First-principles data

According to r²SCAN, MnNi₆Zn [P6̄m2] (-1.2% uniaxial strain along [1-100]) has an average transverse strain of 0.360 %.
At the MACE-MPA-0 (machine-learned potential) level, Ca₃Ni₂O₆ [R3̄c] shows a B_0 of 124 GPa.